With r2SCAN+rVV10, we obtain for a surface Ti atom (bonded to H and 5 N; level with the adsorbate-free surface's top heavy atom) beside reacted BuPO3H2 (split into C4H10O3P (on Ti) and H (on Ti)) on bare TiN(100) (coverage 0.56 per nm²) (remark: other products may be lower) a length of the Ti–H bond of 1.81 Å, a min. Ti-N bond distance of 2.10 Å and a longest Ti–N bond of 2.15 Å.

With HSE06, we obtain for oxygen vacancy in amorphous In–Sn–Zn–O (In:Sn:Zn = 1:1:1) (electron chemical potential at the CBM, ½O2 as the reservoir) (remark: a learned potential made the glass; not checked against measurements; some of its traps are shallow in r2SCAN, and may ionise in a larger cell) a σ of the defect formation energy E^f over all sampled sites for q = 0 of 0.39 eV.

Calculations on an O atom (bonded to 3 Zr at 2.11 to 2.23 Å; 4.4 Å from the defect's centre; 3.6 Å into the amorphous ZrO2 from the other interface) at an O vacancy (charge 0; 4.1 Å into the amorphous ZrO2 from the interface) in a stack of a-ZrO2 on a-Al2O3 with PBEsol ΔSCF on HSE06 geometries (remark: atoms' shifts narrowly missed their lab check; one small model of the interface; includes a wider rearrangement of the stack) yield an O 1s XPS peak shift toward higher binding energy from the average position inside the amorphous ZrO2 before the defect is introduced of -0.18 eV, an initial-state term of the O 1s XPS chemical shift, measured from the mean peak position within the amorphous ZrO2 layer of the model without the defect of -0.04 eV and an O 1s CLS, screening part (ref. mean line inside defect-free a-ZrO2) of -0.14 eV.

With HSE06, we obtain for the As–Zr complex (As_Si–Zr_Si) in α-quartz silicon dioxide (most stable configuration of each charge state) (remark: not checked against measurements) a V_rel (q = +1, E_F = VBM) of 16.4 Å^3, an Ω_rel for q = +1 with E_F at the conduction-band minimum of 33.2 Å^3, a change in formation energy per unit tensile biaxial strain in the (001) plane for charge state +1 with the Fermi level at the valence band maximum of -55 meV/%, a strain derivative of the defect formation energy for uniaxial stress along [100] (tensile strain positive), charge state +1, E_F at the VBM, minimum over defect orientations of -60 meV/% and a maximum strain derivative of the defect formation energy over orientations, uniaxial tension along [100], charge state +1, Fermi level at the VBM of 37 meV/%.

Calculations on (CH3)3CN-precovered Mo(110) (2.9 (CH3)3CN per nm²) with adsorbed Zn(C2H5)2 (slab area 1.75 × 10⁻¹⁴ cm² per cell) with rev-vdW-DF2 (remark: an adsorbed state may be short-lived; only a state on top of the layer, and a chemisorbed one may have been missed; it may split as it lands) yield a Bader net charge Q_ads of 0.00 e, a work function change upon adsorption, ΔΦ of 0.06 eV and an upper end of the adsorbate's harmonic vibrational spectrum of 2989 1/cm.

With ωB97M-V/C-PCM//B3LYP-D4, we obtain for the aqueous cleavage of the Si-O bond of Si(OSiH3)3-OH (a cluster model of SiO2) by water (helped by NH4⁺) (explicit solvation by 3 further H2O, 1 mol dm⁻³ etchant, by an associative mechanism) (remark: this method missed its lab check; the change with temperature is unreliable) a base-10 logarithm of the per-bond Eyring rate in s⁻¹ at 80 °C and an etchant concentration of 1 mol L⁻¹ of -4.4.

With DD-PBE0 on HSE06 geometries, we obtain for the Si–Ti complex (Si_N–Ti_Si) in beta-silicon nitride (charge +2, spin 3/2, on the N site with 3 Si at a mean 1.74 Å, about Cs symmetry, nucleus: Si with 4 N at 1.73 to 1.74 Å, 4.85 Å from the atom with the most spin, mean of 2 alike) (remark: the ground state is unsure) a net spin within the atom's Voronoi cell of 0.008 electrons.

With ωB97M-V/SMD//B3LYP-D4 with no outer waters, we obtain for aqueous [Ru(C3H4N2)2(OH)(H2O)3]²⁺ (octahedral, doublet, ligand bound by 2 ring N, protonated at ring N ×2; ligand, in any protonation state: imidazole) a lowest Wiberg bond order from Ru to the ligand's ring N of 0.48, a highest Wiberg bond order from Ru to the ligand's ring N of 0.50, a Wiberg bond order of the Ru–hydroxide bond of 0.77, a lowest Wiberg index between ruthenium and an aqua ligand of 0.25 and a highest WBI among the Ru–H2O bonds of 0.27.

With r²SCAN, we obtain for a Bi-on-Ni substitution in nickel disilicide in No. 225 a q_Bader(Bi) of 0.07 e, an atomic magnetic moment of bismuth of 0 μB, a relaxation volume ΔV_rel of 36.0 Å^3 and a shortest bismuth-silicon distance of 2.69 Å.

With DD-PBE0 on HSE06 geometries, we obtain for the Al–H complex (Al_Hf–H_i) in ferroelectric orthorhombic hafnium dioxide (charge +1, spin 1/2, about C1 symmetry, nucleus: Hf with 7 O at 2.08 to 2.28 Å, 3.46 Å from the atom with the most spin) (remark: a lower, rearranged state exists; the electron may be partly the host's own) a net spin within the atom's Voronoi cell of -0.003 electrons.

With r2SCAN+rVV10, we obtain for FE PbZr0.5Ti0.5O3 (tetragonal, P4mm, (001) orientation) between the O-terminated (101) faces of two RuO2 electrodes shorted together (11 cation planes thick, ending in (Zr,Ti)O2, ordered alloy, rutile RuO2 strained to fit the film, abrupt single-domain model, planes counted from the interface that the polarization points away from) (remark: not checked against measurements; the electrode is strained by up to 5.5%; an electrode reconstructed) an average cation charge from Bader analysis in cation layer 1 of 2.43 e, an average cation charge from Bader analysis in cation layer 2 of 1.40 e, an average cation charge from Bader analysis in cation layer 3 of 2.46 e, an average cation charge from Bader analysis in cation layer 4 of 1.41 e, an average cation charge from Bader analysis in cation layer 5 of 2.47 e and an average cation charge from Bader analysis in cation layer 6 of 1.41 e.

With LAK on r2SCAN geometries, we obtain for an O atom (bonded to 2 In and 1 Ga; 3.78 Å from the defect) at an O vacancy (charge +2; the missing O was bonded to 3 In and 1 Ga; nearest metals In at 2.3 Å, Ga at 2.4 Å, In at 2.6 Å, In at 2.8 Å and In at 3.8 Å) in amorphous indium-gallium oxide (1:1 In:Ga) (remark: such values missed their lab check; a learned potential made the glass) a ¹⁷O C_Q of 4.78 MHz.

Calculations on substitutional Zr solute on the Ag site at a coherent (111) twin boundary in elemental silver in No. 225 with r2SCAN (VASP) yield a relaxation volume far from the fault of -0.2 Å^3.

Calculations on the gas-phase reaction RhH2Cl + H2 → RhH3 + HCl with collision-limit rate theory on CCSD(T)//ωB97X-D3(BJ) (remark: the same calculation in ωB97M-V missed its lab check on rates; no saddle was found, and the real rate may be far lower) yield an upper bound on log10(k_∞/cm³ molecule⁻¹ s⁻¹) at 100 °C of -11.6, an upper bound on log10(k_∞/cm³ molecule⁻¹ s⁻¹) at 200 °C of -11.0, an upper bound on log10(k_∞/cm³ molecule⁻¹ s⁻¹) at 300 °C of -10.6 and an upper bound on log10(k_∞/cm³ molecule⁻¹ s⁻¹) at 400 °C of -10.4.

With rev-vdW-DF2, we obtain for CH3CHOH(ads) on Ru(0001) at a preadsorbed dmpd coverage of 1.3 nm⁻² (1.59 nm² cell, dmpd: 2,4-dimethylpentadienyl) a Bader net charge Q_ads of -0.30 e, a work function change upon adsorption, ΔΦ of -0.19 eV and an upper end of the adsorbate's harmonic vibrational spectrum of 3430 1/cm.

Calculations on a surface N atom (bonded to 3 Ga, and to S of the adsorbate; 0.1 Å above the adsorbate-free surface's top heavy atom) beside reacted SF6 (split into F3S (on N), F (on N) and 2 × F (on Ga)) on clean GaN(10-10) slab (θ = 1.01 nm⁻²) with r2SCAN ΔSCF on r2SCAN+rVV10 geometries (remark: its lab check passed, but had no case like this; other products may be lower) yield an E_B(N 1s) (adsorbate-free surface E_vac = 0, calibrated to one experimental line) of 402.43 eV, a binding energy offset of the nitrogen 1s photoemission peak from the substrate's own peak of 0.64 eV, a N 1s XPS shift due to initial-state effects, measured from the substrate's own peak of 0.42 eV and a final-state contribution to the N 1s core-level shift relative to the substrate peak of 0.22 eV.

With HSE06, we obtain for an Al interstitial in corundum (aluminium oxide) (M_tot = 1 μ_B at q = 0, M_tot = 0 μ_B at q = -1, metastable state at q = 0) (remark: such values missed their lab check) a lattice relaxation energy in charge state 0, starting from the relaxed structure of charge state -1 of 1.31 eV, a Huang–Rhys factor S for relaxation in charge state 0 from the geometry of charge state -1 of 21, an effective harmonic phonon energy of the q = 0 potential energy curve in the 0/-1 configuration coordinate diagram of 52 meV, a lattice relaxation energy in charge state -1, starting from the relaxed structure of charge state 0 of 1.51 eV, a Huang–Rhys factor S for relaxation in charge state -1 from the geometry of charge state 0 of 23 and an effective harmonic phonon energy of the q = -1 potential energy curve in the 0/-1 configuration coordinate diagram of 57 meV.

Calculations on C on Ga's site in zinc-blende GaSb in F-43m (charge +1) with PBEsol (partly with r2SCAN force constants) + T-matrix (remark: not checked against measurements; the defect's scattering is probably a little low; a charged defect's resonance can depend on the cell's size; the host's gap nearly or wholly closes in this functional; sensitive to a small gap between the defect's levels) yield a lowest phonon scattering resonance frequency (sharp or broad) from phase-shift analysis of 2.5 THz.

With HISS, we obtain for F on O's site in amorphous InGaZnO4 of low density (5.24 g/cm³) (at an O site originally bonded to Ga at 1.82 Å, Ga at 1.89 Å, Zn at 2.03 Å) (remark: a learned potential made the glass; not checked against measurements; one site in one model) a Fermi level, counted upwards from the conduction band minimum, at which the ion takes two electrons and parts into a neutral O vacancy and a distant ion (charge +1) of 0.60 eV.

With r2SCAN+rVV10, we obtain for wurtzite ZnO with Sn on 2.08% of the cation sites and compensating vacancies on 2.08% of the cation sites (stress-free, one quasi-random Zn46SnO48 cell, single domain) (remark: not checked against measurements) an e33 of 1.51 C/m2, an e31 of -0.56 C/m2, an e15 of -0.49 C/m2 and a piezoelectric stress constant e31,f of a clamped thin film of -1.42 C/m2.

With HSE06, we obtain for Pt on Li's site in ferroelectric LiNbO3 in R3c (remark: this charge state isn't settled) a d_min(Pt–O), q = +7 of 1.90 Å, a Pt dopant offset from the lattice site at q = +7 of 0.29 Å, a d_min(Pt–O), q = +4 of 1.90 Å, a Pt dopant offset from the lattice site at q = +4 of 0.24 Å, a d_min(Pt–O), q = +3 of 1.98 Å and a Pt dopant offset from the lattice site at q = +3 of 0.25 Å.

With r2SCAN molecular dynamics, we obtain for the boron recoil atom in boron nitride in No. 216 (PKA bonded to 4 N, 184-atom supercell, T = 0 K, recoil about 3° off [110] and 38° from the direction to a bonded neighbor, impact parameter 0.1 Å with the B atom 2.5 Å ahead) (remark: not checked against measurements; the damage lies in a narrow window, as a stronger kick left none) a threshold displacement energy for any permanent damage of 26.0 eV and a displacement threshold T_d for generating any Frenkel pair of 26.0 eV.

Calculations on an O atom (bonded to 4 Zn; 3.77 Å from the defect) at interstitial H (charge +1; as a hydroxyl; nearest metals Zn at 2.4 Å, Zn at 2.5 Å, Zn at 2.5 Å, Zn at 2.6 Å and In at 2.7 Å) in amorphous indium-zinc oxide (1:5 In:Zn) with LAK on r2SCAN geometries (remark: such values missed their lab check; a learned potential made the glass) yield a ¹⁷O C_Q of 1.21 MHz.

With rev-vdW-DF2, we obtain for the O-precovered (14.5 atoms/nm²) Si termination of tetragonal MoSi2(112) with one I adatom added (slab area 1.24 × 10⁻¹⁴ cm² per cell) (remark: the surface itself rearranges; the layer rearranges into a lower form than its reference; the layer has a lower arrangement that the search missed; may include a further rebuilding of the surface) a work function change upon adsorption, ΔΦ of -0.45 eV.

With PBE0-D3(BJ) on r2SCAN+rVV10 geometries, we obtain for the reaction Al-O + H2 → Al-H + H-O of one molecule with one Al-O bond in amorphous phase of LaAlO3 (averaged over 3 representative bonds) (remark: barely checked against measurements; a learned potential made the glass; probably about 0.2 eV too low, to judge by coupled cluster on molecules; the search is unsure in glasses with a metal; many such bonds gave no path; at some sites the attacked bond doesn't fully break) an E_TS (vs. free gas + empty glass) of 2.13 eV.

With r²SCAN, we obtain for an O atom (bonded to 3 In and 1 Zn; 2.87 Å from the defect) at interstitial H (charge +1; as a hydroxyl; nearest metals Zn at 2.4 Å, In at 2.6 Å, In at 2.7 Å, Zn at 2.9 Å and Zn at 3.0 Å) in amorphous mixed oxide of indium, gallium and zinc in the atomic proportions 1:1:2 (remark: such values missed their lab check; a learned potential made the glass) a ¹⁷O C_Q of -2.23 MHz and an asymmetry parameter η of the electric field gradient tensor of 0.73.

With HSE06, we obtain for the N–Ti complex (N_O–Ti_In) in bixbyite indium sesquioxide (most stable configuration of each charge state) (remark: the supercell may bias an open shell's anisotropy; not checked against measurements) a (+3/+2) charge transition level above the VBM at -1.5% hydrostatic volume change of 0.976 eV, a (+3/+2) charge transition level above the VBM at +1.5% hydrostatic volume change of 1.179 eV, a charge transition level ε(+3/+2) relative to the VBM at -2% biaxial strain in the (001) plane, most favorable defect orientation of 0.950 eV, a charge transition level ε(+3/+2) relative to the VBM at +2% biaxial strain in the (001) plane, most favorable defect orientation of 1.201 eV, a defect level E(+3/+2) − E_v in the most stable orientation, uniaxially stressed along [110] to -1% strain of 1.046 eV and a defect level E(+3/+2) − E_v in the most stable orientation, uniaxially stressed along [110] to +1% strain of 1.089 eV.

With binary-encounter-Bethe (BEB) theory on G0W0 levels//ωB97X-D3(BJ), we obtain for gaseous FeCp(SiH3)(CO) (name: carbonyl(cyclopentadienyl)(silyl)iron) (remark: not checked against measurements) a total ionisation cross section σ_ion for 10 eV electrons of 0.520 Å², a total ionisation cross section σ_ion for 12 eV electrons of 1.55 Å², a total ionisation cross section σ_ion for 15 eV electrons of 3.77 Å², a total ionisation cross section σ_ion for 20 eV electrons of 8.33 Å², a total ionisation cross section σ_ion for 30 eV electrons of 15.3 Å² and a total ionisation cross section σ_ion for 50 eV electrons of 21.2 Å².

Calculations on the substitutionally Cl-doped Σ5 (210)[001] symmetric tilt GB in fcc Cu (30-site bicrystal (narrowest width 3.6 Å, GBs 12 Å apart) with one Cl per 0.14 nm² of GB, stretched normal to the GB plane at 0 K with the lateral cell vectors frozen) with r²SCAN (remark: a rearranged structure's, as it gave way in part first, so it may depend much on the loading steps) yield a mean lateral stress at the highest normal stress, tension positive of 6.2 GPa and a shear stress on the boundary plane at the peak normal stress of 0.0 GPa.

Calculations on a Ga dangling bond (backed by three N) near the interface of SiO2 on the polar faces of GaN (0.7 Å into the GaN from interface 1, the Ga face, (0001), of GaN against SiO2, total charge 0, reaction: among the atoms of Ga-F + H2O, a step that breaks Ga-O, Ga-F and O-H and forms Ga-O, Ga-O and F-H) with RPBE (remark: one path at one site in one model; a more direct path may be much lower; an end point may not be fully relaxed; may include a change elsewhere in the stack; not checked against measurements) yield a ΔE_TS relative to a lone neutral passivated DB and H2O gas of 0.61 eV.

Calculations on an O atom (bonded to 3 In and 1 Zn at 1.95 to 2.59 Å) in amorphous indium-zinc oxide (1:2 In:Zn) (melt-quench model no. 4, without defects) with r²SCAN (remark: such values missed their lab check; a learned potential made the glass) yield a ¹⁷O C_Q of 4.01 MHz and an asymmetry parameter η of the electric field gradient tensor of 0.38.

Calculations on the reactant complex of the gas-phase ligand exchange Rh(acac)(cod) + AlH(CH3)2 → RhH(cod) + Al(acac)(CH3)2 (singlet; acac: acetylacetonate, cod: 1,5-cyclooctadiene) with ωB97X-D3(BJ) yield a scissile Rh–O bond distance of 2.09 Å, a Mayer bond order of the Rh–O bond broken in the reaction of 0.51, a scissile Al–H bond distance of 1.62 Å, a Mayer bond order of the Al–H bond broken in the reaction of 0.91, a separation of the rhodium and hydrogen atoms between which the reaction forms a bond of 4.43 Å and a MBO of the Rh–H bond that forms in the reaction of 0.00.